amorphous gallium-zinc oxide (1:5 Ga:Zn), Zn atom (bonded to 4 O; 2.92 Å from the defect) at an O vacancy holding one H (charge -1; as H on metal; the missing O was bonded to 2 Ga and 1 Zn; nearest metals Ga at 1.6 Å, Zn at 2.0 Å, Ga at 2.9 Å, Zn at 3.0 Å and Zn at 3.3 Å) | HSE06 on r2SCAN geometries (remark: such values missed their lab check; a learned potential made the glass; metals trap two of the electrons, and in HSE06 such forms are almost never as stable as charge +1) | ⁶⁷Zn NMR quadrupolar coupling parameter C_Q: 47.4 MHz
amorphous indium-zinc oxide (1:3 In:Zn), Zn atom (bonded to 4 O; 3.19 Å from the defect) at interstitial H (charge -1; as H on metal; nearest metals Zn at 1.6 Å, Zn at 1.7 Å, Zn at 2.7 Å, In at 2.9 Å and Zn at 3.2 Å) | r²SCAN (remark: such values missed their lab check; a learned potential made the glass; usually not the lowest form at this charge; includes a lasting rearrangement of the glass) | ⁶⁷Zn NMR quadrupolar coupling parameter C_Q: 17.1 MHz | EFG asymmetry parameter η: 0.28
amorphous gallium-zinc oxide (5:1 Ga:Zn), Zn atom (bonded to 4 O; 3.59 Å from the defect) at an O vacancy (charge +2; the missing O was bonded to 3 Ga; nearest metals Ga at 1.5 Å, Ga at 2.0 Å, Ga at 2.8 Å, Ga at 3.0 Å and Ga at 3.4 Å) | HSE06 on r2SCAN geometries (remark: such values missed their lab check; a learned potential made the glass; the sign means little, as η is near 1) | ⁶⁷Zn NMR quadrupolar coupling parameter C_Q: 8.7 MHz
In-Ga-Zn oxide (amorphous, 1:3:2 metal atomic ratio), Zn atom (bonded to 4 O at 1.88 to 2.24 Å), defect-free, melt-quenched sample 8 | r²SCAN (remark: such values missed their lab check; a learned potential made the glass) | ⁶⁷Zn NMR quadrupolar coupling parameter C_Q: 34.0 MHz | EFG asymmetry parameter η: 0.55
amorphous gallium-zinc oxide (1:1 Ga:Zn), Zn atom (bonded to 4 O; 3.24 Å from the defect) at interstitial H (charge -1; as a hydroxyl; nearest metals Zn at 2.4 Å, Zn at 2.4 Å, Zn at 2.5 Å, Zn at 2.6 Å and Ga at 2.7 Å) | r²SCAN (remark: such values missed their lab check; a learned potential made the glass; metals trap two of the electrons; includes a lasting rearrangement of the glass) | ⁶⁷Zn NMR quadrupolar coupling parameter C_Q: -15.3 MHz | EFG asymmetry parameter η: 0.04
amorphous InGaZnO4, Zn atom (with a share of the trapped electrons; neighbours O at 2.00, 2.11 and 2.12 Å; nearest metal Zn at 2.53 Å; 1.54 Å from the defect) at an O vacancy with one H 3.5 Å away (charge -1; as H on metal; the missing O was bonded to 3 In and 1 Zn; the metals nearest to the vacant site are Zn at 1.5 Å, Zn at 1.7 Å, Zn at 1.8 Å, Zn at 2.4 Å and Zn at 3.2 Å) | LAK on r2SCAN geometries (remark: such values missed their lab check; a learned potential made the glass; metals trap two of the electrons, and in HSE06 such forms are almost never as stable as charge +1; includes a lasting rearrangement of the glass) | ⁶⁷Zn NMR quadrupolar coupling parameter C_Q: -14.7 MHz | EFG asymmetry parameter η: 0.54
amorphous gallium-zinc oxide (2:1 Ga:Zn), Zn atom (bonded to 4 O; to 5 O without the defect; 2.12 Å from the defect) at an O vacancy (charge 0; the missing O was bonded to 2 Ga and 1 Zn; nearest metals Ga at 1.4 Å, Ga at 1.5 Å, Zn at 2.1 Å, Zn at 3.1 Å and Ga at 3.1 Å) | HSE06 on r2SCAN geometries (remark: such values missed their lab check; a learned potential made the glass) | ⁶⁷Zn NMR quadrupolar coupling parameter C_Q: -21.0 MHz
amorphous In-Ga-Zn oxide (In:Ga:Zn = 1:3:6), Zn atom (neighbours O at 1.98, 2.02 and 2.04 Å; H at 1.67 Å; nearest metal Zn at 2.86 Å; 1.67 Å from the defect) at an O vacancy holding one H (charge -1; as H on metal; the missing O was bonded to 1 Ga and 3 Zn; nearest metals Zn at 1.5 Å, Ga at 1.7 Å, Zn at 2.0 Å, Zn at 2.3 Å and Ga at 3.4 Å) | r²SCAN (remark: such values missed their lab check; a learned potential made the glass; metals trap two of the electrons, and in HSE06 such forms are almost never as stable as charge +1) | ⁶⁷Zn NMR quadrupolar coupling parameter C_Q: 25.3 MHz | EFG asymmetry parameter η: 0.35
amorphous indium-zinc oxide (1:2 In:Zn), Zn atom (bonded to 4 O at 1.94 to 2.02 Å), defect-free, melt-quenched sample 3 | r²SCAN (remark: such values missed their lab check; a learned potential made the glass) | ⁶⁷Zn NMR quadrupolar coupling parameter C_Q: 16.3 MHz | EFG asymmetry parameter η: 0.72
amorphous indium-zinc oxide (2:1 In:Zn), Zn atom (bonded to 4 O; 2.82 Å from the defect) at interstitial H (charge +1; as a hydroxyl; nearest metals In at 2.6 Å, In at 2.6 Å, In at 2.6 Å, In at 2.7 Å and Zn at 2.8 Å) | HSE06 on r2SCAN geometries (remark: such values missed their lab check; a learned potential made the glass; includes a lasting rearrangement of the glass) | ⁶⁷Zn NMR quadrupolar coupling parameter C_Q: -12.0 MHz
In-Ga-Zn oxide (amorphous, 4:2:3 metal atomic ratio), Zn atom (bonded to 4 O; 3.99 Å from the defect) at an O vacancy with one H 2.2 Å away (charge -1; as H on metal; the missing O was bonded to 2 In and 2 Ga; the metals nearest to the vacant site are In at 1.5 Å, Zn at 1.7 Å, In at 2.3 Å, Ga at 2.8 Å and Ga at 3.7 Å) | LAK on r2SCAN geometries (remark: such values missed their lab check; a learned potential made the glass; metals trap two of the electrons, and in HSE06 such forms are almost never as stable as charge +1) | ⁶⁷Zn NMR quadrupolar coupling parameter C_Q: 24.9 MHz
In-Ga-Zn oxide (amorphous, 2:1:3 metal atomic ratio), Zn atom (bonded to 4 O at 1.93 to 2.01 Å), defect-free, melt-quenched sample 7 | r²SCAN (remark: such values missed their lab check; a learned potential made the glass) | ⁶⁷Zn NMR quadrupolar coupling parameter C_Q: -16.9 MHz | EFG asymmetry parameter η: 0.55